With r2SCAN+rVV10, we obtain for MnGe (10-10) (#191) (thickness t = 15.9 Å) (remark: doubtful: it includes the strain energy of another functional's geometry) a specific surface energy of 1.55 J/m^2.